Computed values

compound	case	method	valence band maximum below the vacuum level [eV]	expt.
WZ AlAs	(11-20) surface, 12.0 Å thick film	GGA-PBE	5.3	AlAs (F-43m): ionisation energy = 6 eV